First-principles data

r2SCAN+rVV10 gives P42/mnm MgF2(101) on R3m GeTe(11-20), fit 2 a separation work of 0.245 J m⁻², a shortest distance across the interface of 2.81 Å and an interfacial dipole energy of 0.214 eV.

r2SCAN+rVV10 with HSE06 band edges gives tetragonal niobium arsenide (103)/cubic gallium phosphide (110), fit 2 (remark: this method failed a lab check: a barrier's change between two metals on one substrate) an electron injection barrier of 1.12 eV and a hole injection barrier of 1.09 eV.

r2SCAN+rVV10 with HSE06 band edges gives orthorhombic yttrium chromite (001)/tetragonal Ga2AsP (100) [zincblende (110)] a hole barrier from YCrO3 into Ga2AsP of -1.87 eV and an electron barrier from Ga2AsP into YCrO3 of 0.800 eV.

r2SCAN+rVV10 with HSE06 band edges gives cubic zinc sulfide (100)/cubic magnesium selenide (100) a hole barrier from ZnS into MgSe of -0.184 eV and an electron barrier from MgSe into ZnS of 0.683 eV.

r2SCAN gives yttrium scandium oxide (YSc3O) [No. 14] a magnetic moment per atom of 0.00 μB per atom.

r2SCAN+rVV10 predicts that hexagonal Ti2InN (0001) grown on cubic rubidium oxide (111) has a shortest distance across the interface of 3.89 Å and an interfacial dipole energy of 3.28 eV.

r2SCAN+rVV10 with HSE06 band edges gives monoclinic calcium dialuminate (100)/monoclinic alumina (100) a hole barrier from CaAl4O7 into Al2O3 of -0.0228 eV and an electron barrier from Al2O3 into CaAl4O7 of -0.781 eV.

PBEsol gives TaCo2Be intermetallic [No. 123] a modulus of rigidity of 60 GPa and a Young's modulus of 165 GPa.

a dielectric-dependent hybrid + SOC gives NaNbO3/NaSbO3 on LSAT(001) (remark: this method failed a lab check: barrier for electrons) an electron barrier from NaNbO3 into NaSbO3 of -0.586 eV.

r2SCAN+rVV10 gives ruthenium aluminide (110) deposited on polar orthorhombic hafnia-structured zirconia (110) an interlayer distance at the interface of 1.80 Å.

r2SCAN+rVV10 predicts that R-3m CuAlO2(01-12) on F-43m SiC(110) has a separation work of 2.00 J m⁻², a shortest distance across the interface of 1.68 Å and an interfacial dipole energy of -0.789 eV.

r2SCAN gives the a-SiO2/a-HfO2 heterostructure with a ternary oxide interlayer of 50 cation% Al and 50 cation% Ga (remark: a learned potential made the glass) a V_th shift of 0.173 V, a thickness increment Δt of 2.04 Å and a formation energy E_f per cation (crystalline oxide reference) of 0.372 eV.

r2SCAN+rVV10 predicts that rhombohedral cesium oxide (0001) grown on tetragonal Sr4As2O (001) has a separation work of 0.254 J m⁻², a shortest distance across the interface of 3.87 Å and an interfacial dipole energy of -0.468 eV.

r2SCAN predicts that Rh3InSn intermetallic [No. 166] has a modulus of rigidity of 60 GPa and a Young's modulus of 159 GPa.

HSE06 + SOC predicts that GaAs1−xSbx (x = 0.25)/aluminum arsenide, (001) orientation, at the in-plane lattice constant of In0.02Al0.98As has an electron barrier from GaAs0.75Sb0.25 into AlAs of 0.0944 eV, a hole barrier from GaAs0.75Sb0.25 into AlAs of 0.960 eV, a calculated band gap of GaAs0.75Sb0.25 of 0.925 eV and a calculated band gap of AlAs of 1.98 eV.

r2SCAN+rVV10 predicts that trigonal beryllium fluoride (10-10) grown on rhombohedral aluminum fluoride (01-12) has a separation work of 2.08 J m⁻², a shortest distance across the interface of 1.55 Å and an interfacial dipole energy of -1.10 eV.

r2SCAN gives Hf2FeCoSb2 [P-4m2] a V/N of 18.7 Å3/atom.

r2SCAN+rVV10 predicts that cubic silver (111) grown on rhombohedral gallium fluoride (01-12), fit 4 (remark: this method failed a lab check: work of separation) has a separation work of 0.514 J m⁻².

r2SCAN+rVV10 gives Ba3ReN4Br [No. 62] an exothermicity of the reaction with Mg(s) of 0.52 eV per Mg atom and a weight gain in the first step of magnesium uptake of 3.3 %.

r2SCAN+rVV10 gives cubic FeCo (110) grown on cubic mercuric fluoride (110) (remark: this method failed a lab check: work of separation) a separation work of 2.42 J m⁻².

r2SCAN+rVV10 with HSE06 band edges gives tetragonal CaZnF4 (001)/orthorhombic AlGaN2 (100) [wurtzite (11-20)] a hole barrier from CaZnF4 into AlGaN2 of -3.41 eV and an electron barrier from AlGaN2 into CaZnF4 of 0.0214 eV.

r2SCAN gives V3CAs [No. 63] a calculated density of 6.65 g/cm^3, a formation energy with respect to competing phases of 23 meV per atom, a cohesive energy of 5.50 eV per atom and a density of states at the Fermi energy of 0.66 per eV per atom.

r2SCAN+rVV10 with HSE06 band edges gives hexagonal tungsten diselenide (0001)/trigonal selenium (10-10) a hole barrier from WSe2 into Se of 0.262 eV and an electron barrier from Se into WSe2 of 0.102 eV.

r2SCAN+rVV10 predicts that cubic TiRu (110) grown on hexagonal aluminum nitride (11-20) has a shortest distance across the interface of 1.98 Å and an interfacial dipole energy of 0.788 eV.

r2SCAN+rVV10 with HSE06 band edges predicts that Fm-3m SrO(100) on Pnma Sr3GeO(010) has a hole barrier from SrO into Sr3GeO of -3.40 eV and an electron barrier from Sr3GeO into SrO of 0.713 eV.

r2SCAN+rVV10 predicts that monoclinic zirconium tritelluride (001) grown on monoclinic hafnium oxide (111) has a shortest distance across the interface of 3.19 Å and an interfacial dipole energy of -0.870 eV.

r2SCAN predicts that LuBO3 [No. 144] has a calculated energy gap of 5.96 eV.

r2SCAN+rVV10 with HSE06 band edges predicts that Fd-3m Ge(110) on Pbam PbZrO3(001) has a hole barrier from Ge into PbZrO3 of 2.65 eV and an electron barrier from PbZrO3 into Ge of -0.213 eV.

r2SCAN+rVV10 with HSE06 band edges predicts that cubic potassium (100)/tetragonal magnesium antimonate (001) (remark: this method failed a lab check: a barrier's change between two metals on one substrate) has an electron injection barrier of -0.0881 eV and a hole injection barrier of 3.36 eV.

r2SCAN+rVV10 gives a ZrSSe/hafnium disulfide van der Waals heterostructure an interlayer binding energy of 13.8 meV/Å^2, a van der Waals gap of 3.35 Å and an interface dipole potential step of 0.0172 eV.

r2SCAN+rVV10 gives tetragonal bismuth oxychloride (001) grown on cubic barium sulfide (100) a separation work of 0.285 J m⁻², a shortest distance across the interface of 3.25 Å and an interfacial dipole energy of 0.655 eV.

r2SCAN gives the (10-14) face of Ta6Ni7 intermetallic [No. 166] a work function φ of 4.11 eV.